DFT results

Q: What does PBEsol + a Boltzmann size-effect model give for LaNi$_{2}$Si in No. 166 (grain-boundary-free, perfectly rough surfaces (p = 0), orientationally averaged) (remark: not checked against measurements; its bulk resistivity comes from a calculation that missed its lab check)?
A: The square-wire resistivity at 295 K (5 nm wide) is 53.2 μΩ cm, the square-wire resistivity at 295 K (10 nm wide) is 38.5 μΩ cm, the square-wire resistivity at 295 K (20 nm wide) is 31.3 μΩ cm and the square-wire resistivity at 295 K (50 nm wide) is 27.1 μΩ cm.